La$_{3}$Mn$_{4}$Sn$_{4}$ (Immm) by r2SCAN meta-GGA → density 6.76 g/cm³, energy above competing phases -12 meV/atom, cohesive energy 3.99 eV/atom, states at Fermi level 0.49 per eV per atom
Ta3AlC (Cmcm) by r2SCAN meta-GGA → density 13.08 g/cm³, energy above competing phases 34 meV/atom, cohesive energy 7.53 eV/atom, states at Fermi level 0.34 per eV per atom
stannite Cu$_{2}$HgSiTe$_{4}$ by r2SCAN+rVV10 → density 6.53 g/cm³, energy above competing phases 0 meV/atom, cohesive energy 3.11 eV/atom; vs experiment: density 6.551 g/cm³ (stannite, 300 K, X-ray)
SnSeS$_{2}$ (P2$_{1}$/m) by r2SCAN+rVV10 → density 4.16 g/cm³, cohesive energy 3.25 eV/atom
InTi$_{3}$N$_{2}$ (P6$_{3}$/mmc) by r2SCAN meta-GGA → density 6.26 g/cm³, energy above competing phases 19 meV/atom, cohesive energy 5.78 eV/atom, states at Fermi level 0.54 per eV per atom
V$_{5}$Sn (Cmmm) by DFT (PBEsol) → density 7.31 g/cm³, energy above competing phases 28 meV/atom, states at Fermi level 0.94 per eV per atom
Sc3BeSi3 (Imm2) by r2SCAN meta-GGA → density 3.20 g/cm³, cohesive energy 4.98 eV/atom, states at Fermi level 0.547 per eV per atom
antimony(III) azide (P$\bar{1}$) by r2SCAN+rVV10 → density 2.92 g/cm³, energy above competing phases 606 meV/atom, cohesive energy 4.02 eV/atom
fcc thorium by r2SCAN meta-GGA → density 12.00 g/cm³, cohesive energy 5.92 eV/atom, states at Fermi level 1.157 per eV per atom; vs experiment: density 11.7 g/cm³ (cubic, 298 K), cohesive energy 575.3 kJ/mol (enthalpy of atomisation)
CrNiP (Pnma) by r2SCAN meta-GGA → density 6.62 g/cm³, energy above competing phases -121 meV/atom, cohesive energy 4.45 eV/atom, states at Fermi level 0.15 per eV per atom
ZrSnO$_{3}$ (R$\bar{3}$) by r2SCAN+rVV10 → density 4.96 g/cm³, energy above competing phases 161 meV/atom, cohesive energy 6.27 eV/atom
Cu$_{8}$Al$_{7}$BO$_{16}$ (R$\bar{3}$m) by B3LYP → density 5.06 g/cm³, energy above competing phases 152 meV/atom
ordered Mg$_{0.2}$Zn$_{0.8}$S (I$\bar{4}$) by r2SCAN meta-GGA → density 3.67 g/cm³, energy above competing phases 13 meV/atom, cohesive energy 3.34 eV/atom
BaGaAlS$_{4}$ (P4/nbm) by r2SCAN+rVV10 → density 3.38 g/cm³, energy above competing phases 12 meV/atom, cohesive energy 4.61 eV/atom
wurtzite zinc telluride by r2SCAN+rVV10 → density 5.70 g/cm³, energy above competing phases 6 meV/atom, cohesive energy 2.62 eV/atom; vs experiment: ZnTe (F-43m): cohesive energy 104.6 kcal/mol (atomization energy per formula unit); ZnTe (zincblende, F-43m): density 5.639 g/cm³
KNaZnAs$_{2}$O$_{7}$ (P2$_{1}$/c) by r2SCAN meta-GGA → density 3.51 g/cm³, energy above competing phases -1 meV/atom, cohesive energy 4.12 eV/atom